{"formula": "AuCu5Sn3Bi3", "sg": "P3m1, No. 156", "case": "neutral Cu vacancy defect (site 4 of 5), relative to the pure elements, supercell of 36 atoms", "xc": "MACE-MPA-0 (machine-learned potential)", "defect formation energy [eV]": 0.3}
{"formula": "YMnCrSi2", "sg": "I-4m2", "case": "neutral C interstitial, 25-atom cell, from the pure elements", "xc": "GGA-PBEsol", "defect formation energy [eV]": 0.1}
{"formula": "CaPt2AlGe", "sg": "P4/nmm, No. 129", "case": "neutral Ge antisite on the Al site, relative to the pure elements, supercell of 30 atoms", "xc": "N12", "remark": "doubtful: it includes the strain energy of another functional's geometry", "defect formation energy [eV]": 0.5}
{"formula": "Ta2W5Mo", "sg": "Pbam", "case": "neutral W vacancy (site 1 of 3), 32-atom cell, from the pure elements", "xc": "rev-vdW-DF2", "remark": "doubtful: it includes the strain energy of another functional's geometry", "defect formation energy [eV]": 3.9}